orthorhombic Zn5SSe2Te2 [Imm2], [100] axis strained uniaxially by -2.4% by SCAN → theoretical smallest direct gap 1.288 eV
monoclinic CaVAsO6 [Cm], +1% biaxial strain in (001), no Poisson relaxation by LDA → theoretical smallest direct gap 2.103 eV
tetragonal SiGeO4 [I41md], ε = +2% along [001], all other strain components zero by PBEsol+D3(BJ) → theoretical smallest direct gap 2.658 eV
orthorhombic SnGeO2 [Cmc21] by HSE06@PBE → theoretical smallest direct gap 2.927 eV
tetragonal Al2AsSb [P-4m2] by PBEsol0 → theoretical smallest direct gap 2.003 eV
TiO2 [P42/nmc], on the lattice of HfO2 by GW (G₀W₀@PBE) → theoretical smallest direct gap 3.225 eV; vs lab value: unstrained TiO2 (anatase, I41/amd): smallest direct gap = 3.5 eV
orthorhombic SnGeSSe [Pmc21], (001) plane strained biaxially by +1% by HSE06@PBE → theoretical smallest direct gap 1.402 eV
monoclinic SbTaCl8 [P2] by GGA-PBE → theoretical smallest direct gap 2.080 eV
monoclinic SnWO5 [Pm], (001) plane strained biaxially by -0.75% by HSE06@PBE → theoretical smallest direct gap 2.763 eV
InCl2 [Pnna] by GGA-PBE → theoretical smallest direct gap 2.562 eV
orthorhombic MgCd2STe2 [Imm2] by PBE+D3(BJ) → theoretical smallest direct gap 0.864 eV
rhombohedral InGa4AlP6 [R3], +2% biaxial strain in (0001), no Poisson relaxation by RPBE → theoretical smallest direct gap 1.230 eV
trigonal SiGe [P3m1] by GW (G₀W₀@LDA) → theoretical smallest direct gap 1.258 eV
ScGaAlInO6 [R3], -0.75% uniaxial strain along [0001] by HSE → theoretical smallest direct gap 5.107 eV
orthorhombic Zr4O7S [Pmm2] by HSE03 → theoretical smallest direct gap 2.565 eV
orthorhombic MgSnO2 [Imma], [010] axis strained uniaxially by -3.6% by HSE06@PBE → theoretical smallest direct gap 2.218 eV